DFT results

Calculations on barium cobalt oxide (BaCoO2) in P3121, #152 with r2SCAN+U (on a learned potential's structures, which DFT didn't relax again where its forces were small, with any size correction from that potential's own relaxations) yield a migration barrier for O by vacancies in all three directions of 0.90 eV.
Calculations on barium lanthanum oxide (Ba2La2O5) in C2/m, #12 with r2SCAN (on a learned potential's structures, which DFT didn't relax again where its forces were small, with any size correction from that potential's own relaxations) yield a migration barrier for O by vacancies in all three directions of 1.56 eV.
Calculations on perovskite HoCrO3 with r2SCAN+U (on a learned potential's structures, which DFT didn't relax again where its forces were small, with any size correction from that potential's own relaxations) (remark: here with no correction for the supercell's size) yield a migration barrier for O by vacancies in all three directions of 1.23 eV.
Calculations on SnNb2O6 in C2/c with r2SCAN+rVV10 (on a learned potential's structures, which DFT didn't relax again where its forces were small, with any size correction from that potential's own relaxations) yield a migration barrier for O by vacancies in all three directions of 1.79 eV.
With r2SCAN+rVV10 (on a learned potential's structures, which DFT didn't relax again where its forces were small, with any size correction from that potential's own relaxations), we obtain for ferroelectric LiNbO3 a migration barrier for O by vacancies in all three directions of 0.84 eV.
Calculations on lanthanum zinc oxide (La2ZnO4) in Cmce, #64 (ion: O, by: vacancy, directions: 3) with r2SCAN (on a learned potential's structures, which DFT didn't relax again where its forces were small, with any size correction from that potential's own relaxations) yield a migration barrier for O by vacancies in all three directions of 1.24 eV.
With r2SCAN+U (on a learned potential's structures, which DFT didn't relax again where its forces were small, with any size correction from that potential's own relaxations), we obtain for calcium copper tin oxide (CaCu3Sn4O12) in Im-3, #204 a migration barrier for O by vacancies in all three directions of 0.83 eV.
With r2SCAN (on a learned potential's structures, which DFT didn't relax again where its forces were small, with any size correction from that potential's own relaxations), we obtain for double perovskite La2MgSnO6 (ion: O, by: vacancy, directions: 3) a migration barrier for O by vacancies in all three directions of 0.95 eV.
With r2SCAN+U (on a learned potential's structures, which DFT didn't relax again where its forces were small, with any size correction from that potential's own relaxations), we obtain for Sr2GdCu3O7 in Pmmm (remark: here with no correction for the supercell's size) a migration barrier for O by vacancies in all three directions of 1.11 eV.
With r2SCAN (on a learned potential's structures, which DFT didn't relax again where its forces were small, with any size correction from that potential's own relaxations), we obtain for CaAs2O6 in P-31m a migration barrier for O by vacancies in all three directions of 3.47 eV.
With r2SCAN (on a learned potential's structures, which DFT didn't relax again where its forces were small, with any size correction from that potential's own relaxations), we obtain for double perovskite Sr2InTaO6 (remark: here with no correction for the supercell's size) a migration barrier for O by vacancies in all three directions of 0.98 eV.
With r2SCAN (on a learned potential's structures, which DFT didn't relax again where its forces were small, with any size correction from that potential's own relaxations), we obtain for trirutile MgTa2O6 a migration barrier for O by vacancies in all three directions of 1.40 eV.
Calculations on anatase TiO2 in I41/amd with r2SCAN+rVV10 (on a learned potential's structures, which DFT didn't relax again where its forces were small, with any size correction from that potential's own relaxations) yield a migration barrier for O by vacancies in all three directions of 1.37 eV.
With r2SCAN+U (on a learned potential's structures, which DFT didn't relax again where its forces were small, with any size correction from that potential's own relaxations), we obtain for GdCu6O8Cl in Fm-3m, #225 (ion: O, by: vacancy, directions: 3) a migration barrier for O by vacancies in all three directions of 1.94 eV.
Calculations on 6H-Ba4Ta2O9 in P63/m, #176 with r2SCAN (on a learned potential's structures, which DFT didn't relax again where its forces were small, with any size correction from that potential's own relaxations) (remark: here with no correction for the supercell's size) yield a migration barrier for O by vacancies in all three directions of 1.80 eV.
With r2SCAN (on a learned potential's structures, which DFT didn't relax again where its forces were small, with any size correction from that potential's own relaxations), we obtain for clinopyroxene CaZnGe2O6 in C2/c, #15 (remark: here with no correction for the supercell's size) a migration barrier for O by vacancies in all three directions of 2.52 eV.
Calculations on copper tantalum oxide (CuTaO3) in R-3c, #167 (ion: O, by: vacancy, directions: 3) with r2SCAN (on a learned potential's structures, which DFT didn't relax again where its forces were small, with any size correction from that potential's own relaxations) (remark: here with no correction for the supercell's size) yield a migration barrier for O by vacancies in all three directions of 0.88 eV.
Calculations on SrTeO4 in Pbcn (ion: O, by: vacancy, directions: 3) with r2SCAN (on a learned potential's structures, which DFT didn't relax again where its forces were small, with any size correction from that potential's own relaxations) (remark: here with no correction for the supercell's size) yield a migration barrier for O by vacancies in all three directions of 3.11 eV.
Calculations on barium tantalum oxide (Ba5Ta4O15) in P-3m1, #164 with r2SCAN (on a learned potential's structures, which DFT didn't relax again where its forces were small, with any size correction from that potential's own relaxations) yield a migration barrier for O by vacancies in all three directions of 2.03 eV.
With r2SCAN+U (on a learned potential's structures, which DFT didn't relax again where its forces were small, with any size correction from that potential's own relaxations), we obtain for zirconium tin oxide (Zr2SnO6) in C2/m, #12 (remark: here with no correction for the supercell's size) a migration barrier for O by vacancies in all three directions of 1.44 eV.
With r2SCAN (on a learned potential's structures, which DFT didn't relax again where its forces were small, with any size correction from that potential's own relaxations), we obtain for TiGeO4 in Cmmm, #65 a migration barrier for O by vacancies in all three directions of 1.44 eV.
With r2SCAN (on a learned potential's structures, which DFT didn't relax again where its forces were small, with any size correction from that potential's own relaxations), we obtain for LuRuO4 in P21/c (remark: here with no correction for the supercell's size) a migration barrier for O by vacancies in all three directions of 1.86 eV.
Calculations on gadolinium yttrium oxide (Gd3Y13O24) in P1, #1 with r2SCAN (on a learned potential's structures, which DFT didn't relax again where its forces were small, with any size correction from that potential's own relaxations) yield a migration barrier for O by vacancies in all three directions of 1.13 eV.
Calculations on B-Nb2O5 in C2/c (ion: O, by: vacancy, directions: 3) with r2SCAN (on a learned potential's structures, which DFT didn't relax again where its forces were small, with any size correction from that potential's own relaxations) yield a migration barrier for O by vacancies in all three directions of 1.57 eV.